DFT results

crystal; symmetry; system; theory; result
CaMg7Zn4O12; P3m1, #156; -; r2SCANh; enthalpy of formation -2.50 eV/atom
Ti2GaC MAX phase; -; (10-10) surface plane; r²SCAN; work function 3.96 eV
TiNb6Mo3; C2/m, #12; -; r²SCAN; magnetization M 0.00 μ_B/atom
wurtzite BeS; P6_3mc, #186; -; r²SCAN; magnetization M 0.00 μ_B/atom
diopside (CaMgSi2O6); -; -; time-dependent r2SCAN; energy of the dominant peak in the electron energy-loss spectrum from time-dependent DFT 23.6 eV
MgCr2Se4; Fd-3m, #227; -; r2SCAN+rVV10; enthalpy of formation -1.02 eV/atom
LiAg7Au8F32; I422; -; PBE0; enthalpy of formation -1.26 eV/atom
ordered AgIn0.5Al0.5Se2; I-4, #82; -; an optimally tuned hybrid with spin-orbit coupling; calculated band-gap energy 1.99 eV
TaNbV2Ni2; Amm2; interstitial N; r²SCAN; "N binding energy (one added atom) 1.45 eV; excess volume of the cell with one added N atom over the pristine cell 4.5 Å³; Δμ_tot of the cell upon incorporation of a single N atom 0.00 Bohr magnetons"
Na4MgSi2Se6; C2; neutral Se vacancy; r2SCANh; change in net magnetic moment per vacancy 0.00 Bohr magnetons
LaAuO2; P6_3/mmc, #194; (11-20) surface plane; r²SCAN; surface energy 0.79 J m⁻²
orthorhombic Y2Mo3O12; Pbcn, #60; Mo-on-Y antisite defect; the study of a defect in HSE06 (in r2SCAN's lattice); "donor ionisation energy EC − ED calculated with HSE06 2.40 eV; defect acceptor ionization energy EA − EV calculated with HSE06 5.53 eV; HSE06 depth of the defect's deepest level from the nearer band edge 2.40 eV"